DFT results

When rhenium on the magnesium site (Re(Mg)) in MgO (charge +2, 3 unpaired electrons, no free-carrier scattering, 1e20 defects/cm³) is calculated with PBEsol (partly with r2SCAN force constants) + T-matrix and Boltzmann transport (remark: the same calculation in r2SCAN missed its lab check on dopants that give free carriers; the defect's scattering is probably a little low; leaves out scattering by the defect's spin or reorientation), the phonon thermal conductivity at 300 K with defect-induced force-constant changes but no mass difference is 47.7 W m-1 K-1.
We ran PBEsol (partly with r2SCAN force constants) + T-matrix and Boltzmann transport on Mn on C's site in 4H-SiC (4H polytype, quasi-cubic (k) C site, charge +1, 2 unpaired electrons, Mn relaxed off the site, like an interstitial beside a vacancy, no free-carrier scattering, 1e20 defects/cm³, averaged over directions) (remark: the same calculation in r2SCAN missed its lab check on dopants that give free carriers; the defect's scattering is probably a little low; leaves out scattering by the defect's spin or reorientation; from a small supercell, whose images affect the defect strongly) and found that its phonon thermal conductivity at 300 K with defect-induced force-constant changes but no mass difference is 178 W m-1 K-1.
We ran r2SCAN + T-matrix and Boltzmann transport on lanthanum on the indium site (La(In)) in rhombohedral ZnInGaO4 (space group R3m) (ordered model, neutral, 1e20 defects/cm³) (remark: this method missed its lab check; the real, disordered material conducts heat much less well) and found that its κph(300 K) along c is 15.8 W m-1 K-1.